DFT results

| Compound | Case | Theory | Remark | C_Q (e²qQ/h) of ⁷¹Ga [MHz] |
|---|---|---|---|---|
| a-InGaZnO4 | Ga atom (bonded to 4 O; 3.95 Å from the defect) at an O vacancy (charge 0; the missing O was bonded to 3 In and 1 Zn; nearest metals Zn at 1.6 Å, In at 2.0 Å, In at 2.3 Å, In at 2.5 Å and Zn at 3.0 Å) | LAK on r²SCAN geometries | such values missed their lab check; a learned potential made the glass | 11.9 |